rev-vdW-DF2//r²SCAN+rVV10 run on ZrCl4 adsorbed on α-cristobalite SiO2(101) with 2.4 OSiMe3 and 2.4 OH per nm², coverage 0.61 per nm², intact (remark: not checked against measurements; distant slab atoms move, so it may depend on the cell's size; one of several forms of this termination) finished: E_slab+ads − E_slab − E_ads,free = -0.76 eV